{"compound": "single Nb atom adsorbed on Rh(111)", "method": "DFT-PBEsol", "adatom–Rh bond length (shortest) at the most stable site [Å]": 2.32, "height above the topmost atom of the clean surface at the most stable adsorption site [Å]": 1.72, "Bader charge at the lowest-energy site [e]": 1.02, "unsigned Hirshfeld spin moment of the adatom in its ground-state adsorption site [μ_B]": 0.00, "hcp-hollow energy minus fcc-hollow energy [eV]": -0.242}
{"compound": "As_In near the HfO₂/In-terminated InAs(001) interface", "system": "3.5 Å into the InAs from interface 2, the lower cation-terminated (001) face of InAs against HfO2, at a site bonded to 4 As", "method": "HISS", "remark": "one site in one model; the same calculation in HSE06 missed its lab check", "disproportionation energy U_eff for 2 D^q → D^(q+1) + D^(q−1), q = +1 [eV]": -0.11}
{"compound": "zinc-blende gallium monophosphide", "space_group": "F4̄3m, No. 216", "system": "vacant P site next to interstitial H, charge 0, C2v symmetry", "method": "DFT (r2SCAN)", "remark": "the cell may be too small; may depend on the cell's size and k-points", "interatomic distance d_H–Ga from the defect H, averaged over 2 adjacent Ga atoms [Å]": 1.837, "total magnetic moment (spin contribution) [μ_B]": 0}
{"compound": "niobium(III) nitride", "space_group": "P6̄m2, No. 187", "system": "Ir diffusion via vacancies, on N's site, paired with a vacancy of N", "method": "optB86b-vdW on r2SCAN geometries", "remark": "not checked against measurements; activation energies built on it missed their lab check", "Em in the (001) plane [eV]": 3.24, "upper bound on the 3D migration barrier [eV]": 4.02, "energy of the highest solute–vacancy exchange transition state above the lowest-energy solute–vacancy pair [eV]": 3.24}
{"compound": "reaction Ru(dmbd)(CO)₃* → Ru(CO)₃* + dmbd* on Ru(101̄5) precovered with 5.9 CO per nm²", "system": "1.69 nm² cell, dmbd: 2,3-dimethylbutadiene", "method": "optB88-vdW//rev-vdW-DF2", "remark": "the same calculation in rev-vdW-DF2 missed its lab check on clean surfaces' barriers; any barrier to entering the layer is left out; no saddle was found on the path", "maximum energy along the proposed reaction path, relative to the gas-phase reactant [eV]": -3.21}
{"compound": "diamond cubic elemental silicon", "space_group": "Fd3̄m, No. 227", "system": "substitutional Al next to substitutional Pt, in its lowest form at each charge", "method": "hybrid DFT (HSE06)", "remark": "the spin is unsure", "lowest diagonal component of the elastic dipole tensor in its principal axes, for charge state -1 and a Fermi level at the valence band edge (positive if it swells the crystal) [eV]": -5.8, "intermediate principal value of the elastic dipole tensor (positive = expansive) for charge state -1, Fermi level at the VBM [eV]": -3.2, "maximum eigenvalue of the elastic dipole tensor Pij for q = -1 and EF = E_VBM (positive = expansive) [eV]": 12.6}
{"compound": "Pt(111)/wz-AlN(0001)/Pt(111) heterostructure under short-circuit conditions", "system": "8 cation planes thick, fcc Pt strained to fit the film, single domain, with 1/3 F added for each outermost cation at its top interface, polarized toward the top interface", "method": "r2SCAN+rVV10", "remark": "not checked against measurements", "mean out-of-plane polar cation–anion off-centring in the bulk material [Å]": 0.59}
{"compound": "near-interface oxygen vacancy in the Al₂O₃/In-terminated InAs(001) stack", "system": "3.2 Å into the amorphous Al2O3 from interface 2, the lower cation-terminated (001) face of InAs against Al2O3, at a site bonded to 3 Al, Fermi level at the VBM of InAs, against O2 molecules", "method": "HISS", "remark": "one site in one model; a nearby site is lower; a lower state of another sort isn't counted; not checked against measurements", "E_f (q = 0) [eV]": 6.58}
{"compound": "α-cristobalite SiO₂(101) slab bearing 4.9 single silanols (≡Si-OH) per square nanometer of surface", "system": "band of the wag of SiH2 bonded to Cl and O (one mode per cell) at the reacting site after the step O-SiMe3* + SiH2Cl2 → O-SiH2Cl* + SiMe3Cl (earlier: SiMe3(NMe2) binds at O-H and loses NMe2 as HNMe2), 1.6 nm² cell", "method": "r2SCAN+rVV10", "remark": "the product may have lower forms", "relative contribution of the named vibration to the band [%]": 76}
{"compound": "CuI adsorbed on Al/Cu-terminated η2-CuAl(001) (axes b < c < a)", "method": "rev-vdW-DF2", "remark": "this method missed its lab check", "adsorption energy ΔE_ads (exothermic negative) [eV]": -3.30, "formation energy relative to Cu(s), HI(g) and H₂(g) [eV]": -1.64}
{"compound": "TaF₅ on Si-terminated TaSi₂(101̄2) with a preadsorbed N(CH₃)₂ density of 3.9 × 10¹⁴ cm⁻²", "system": "1.53 nm² cell", "method": "optB88-vdW//rev-vdW-DF2", "remark": "the same calculation in rev-vdW-DF2 missed its lab check on clean surfaces; it binds differently on the clean surface", "adsorption energy relative to that on the clean surface (positive = destabilized) [eV]": 0.39}
{"compound": "a shorted capacitor of tetragonal (P4mm) PbZr0.5Ti0.5O3 (001) between V(001) electrodes", "system": "17 cation planes thick, ending in (Zr,Ti)O2, ordered alloy, bcc V strained to fit the film, abrupt single-domain model", "method": "r2SCAN+rVV10", "remark": "not checked against measurements", "mean out-of-plane polar cation–anion off-centring in the bulk material [Å]": 0.42}
{"compound": "α-As2Te3", "space_group": "C2/m", "system": "Rh on As's site, on the 4i site with 6 Te neighbours at a mean 2.87 Å", "method": "hybrid DFT (HSE06)", "remark": "this charge state isn't settled", "shortest Rh–Te separation, defect charge 0 [Å]": 2.61, "Rh off-site displacement, q = 0 [Å]": 0.15}
{"compound": "CuI(110) surface", "system": "reaction Cu* + I* + CH4(g) → Cu(CH3)* + HI(g) at a top Cu atom (originally bonded to 3 I), 1.52 nm² cell", "method": "RPBE//r2SCAN+rVV10", "remark": "not checked against measurements; includes a rearrangement of the surface", "energy of reaction for ligand uptake [eV]": 2.59}
{"compound": "MgZnO2", "space_group": "Pmc21", "system": "Ni on Zn's site, an ordered alloy", "method": "hybrid DFT (HSE06)", "remark": "this method missed its lab check on levels", "zero-phonon line (ZPL) for electron capture at q = +1 [eV]": 2.39, "reorganisation energy λ for electron capture by a centre of charge +1 [eV]": 1.15, "average phonon energy ⟨ħω⟩ for electron trapping at a defect of charge +1 [meV]": 77, "lower limit of the Huang-Rhys parameter for electron capture at q = +1": 14.9, "classical electron capture barrier for charge state +1 [eV]": 0.33, "free-to-bound emission peak (radiative electron capture, initial q = +1) [eV]": 1.23}
{"compound": "gas-phase proton-transfer reaction InF₃ + PH₃ → In(PH₂)F₂ + HF", "method": "PW6B95-D3(BJ)//ωB97X-D3(BJ)", "remark": "the same calculation in ωB97M-V missed its lab check on activation energies", "activation enthalpy at 298 K relative to the separated reactants on the singlet surface [kJ/mol]": 5.6}
{"compound": "Nb4N3", "space_group": "I4/mmm", "system": "Pd on Nb's site, the lowest of the inequivalent sites, rich limits set by the pure elements or spontaneous vacancies, ignoring other compounds", "method": "RPBE on r2SCAN geometries", "remark": "not checked against measurements", "heat of solution of bulk palladium at the Nb-rich limit [eV]": 2.30, "heat of solution of bulk palladium at the N-rich limit [eV]": 0.93}
{"compound": "H/Pt(111)", "system": "the most weakly bound atom of an adsorbed layer of 10.6 H atoms/nm² (5 per cell), with the others left on the surface, most stable site", "method": "rev-vdW-DF2", "lowest of three vibrational eigenfrequencies with only the H atom free to move [1/cm]": 393, "middle of three vibrational eigenfrequencies with only the H atom free to move [1/cm]": 444, "highest of the three H normal-mode frequencies in a rigid host [1/cm]": 2195}
{"compound": "vacancy-compensated Zr-doped AlN in the layered hexagonal phase, kept flat, with 6.25% Zr and 2.08% vacancies per cation site", "system": "clamped to the wurtzite phase's (0001) plane at -2% biaxial strain, one quasi-random Al44Zr3N48 cell", "method": "DFT-PBEsol", "remark": "not checked against measurements", "energy relative to the wurtzite film [meV per formula unit]": 431.8}
{"compound": "aqueous oxidation of the Si-H bond of Si-H at a corner of a ten-atom cage cut from silicon and capped with H, as on a (111) face (a cluster model of silicon) by H2O2 with NH3", "system": "3 further explicit waters, etchant at 1 mol/L, its parts already together, multistep oxidation", "method": "LC-ωPBE-D3(BJ)/SMD//B3LYP-D4", "remark": "this method missed its lab check", "ΔG of the reactant complex vs. separated reactants (25 °C) [kJ/mol]": 22.7, "G_rel of the 1st TS (forming Si–O bond, 25 °C, zero at separated reactants) [kJ/mol]": 67.2, "ΔG of the adduct intermediate with respect to the separate reactants at 25 °C [kJ/mol]": 65.2, "relative Gibbs energy of TS2 at 25 °C (forming H-O, breaking Si-H and O-O, transferring H, separated reactants = 0) [kJ/mol]": 142.9, "Gibbs free energy change from the separated reactants to the product complex at 25 °C [kJ/mol]": -378.5}
{"compound": "Zr on Cu's site in amorphous Cu50Ta50", "system": "mean over sites", "method": "DFT (r2SCAN)", "remark": "not checked against measurements; a learned potential made the glass; only 1 site gave a value; sites were chosen for an easy hop of the host's atom", "dopant–vacancy pair binding energy, adjacent Cu vacancy, positive if attractive [eV]": 0.00, "migration barrier into a neighboring Cu vacancy [eV]": 0.55}
{"compound": "reaction Mo(CH3NCH2)(N(CH3)2)* → Mo(N(CH3)2)* + CH3NCH2* on Mo/Si-terminated tetragonal MoSi2(110)", "method": "RPBE//rev-vdW-DF2", "remark": "this method puts whole depositions too far uphill", "reaction energy relative to isolated adsorbed species, without coadsorbate interactions [eV]": 0.32}
{"compound": "a Si dangling bond (backed by two Si and one Ge) with added H near the interface of nitrided SiO2 on Si0.75Ge0.25(110) strained to Si", "system": "1.0 Å into the Si0.75Ge0.25 from interface 2", "method": "DFT (r2SCAN)", "remark": "one site in one model; this method missed its lab check", "bond length Si-H (q = 0) [Å]": 1.491, "harmonic Si-H stretching-mode wavenumber (q = 0) [1/cm]": 2171, "anharmonic Si-H stretch wavenumber, charge state 0 [1/cm]": 2102, "harmonic ω(Si-D) at charge state 0 [1/cm]": 1562, "anharmonic Si-deuterium stretching vibrational frequency in the 0 charge state [1/cm]": 1526}
{"compound": "the reaction AlH(CH3)2Cl* + RuCl3* → Al(CH3)2Cl* + RuHCl3* on Al/Ru-terminated RuAl(110)", "method": "r2SCAN+rVV10//rev-vdW-DF2", "remark": "the same calculation in rev-vdW-DF2 missed its lab check; an earlier saddle may be higher; the slab's lower magnetic state isn't used; the top lies below the separated reactants or products", "transition-state energy relative to the separately adsorbed reactants [eV]": -0.13}